DFT results

| Formula | System | Theory | Remark | Quadrupole coupling C_Q of ¹¹⁵In [MHz] |
|---|---|---|---|---|
| In-Ga-Zn oxide (amorphous, 3:2:1 metal atomic ratio) | In atom (bonded to 5 O at 2.01 to 2.35 Å), defect-free quenched configuration #8 | LAK on r2SCAN geometries | such values missed their lab check, which had only other elements; a learned potential made the glass | -298 |
| In-Ga-O in the amorphous phase (In:Ga at. ratio 2:1) | In atom (bonded to 6 O at 2.11 to 2.38 Å), defect-free quenched configuration #7 | r2SCAN with semicore states | such values missed their lab check, which had only other elements; a learned potential made the glass | 286 |
| amorphous In2O3 | In atom (bonded to 6 O at 2.12 to 2.33 Å), defect-free, quenched sample 5 | LAK on r2SCAN geometries | such values missed their lab check, which had only other elements; a learned potential made the glass | 119 |
| In-Zn-O in the amorphous phase (In:Zn at. ratio 5:1) | In atom (bonded to 6 O; 3.57 Å from the defect) at interstitial H (charge -1; as H on metal; nearest metals Zn at 1.7 Å, In at 1.9 Å, In at 2.3 Å, In at 3.1 Å and In at 3.4 Å) | HSE06 on r2SCAN geometries | such values missed their lab check, which had only other elements; a learned potential made the glass; usually not the lowest form at this charge | 177 |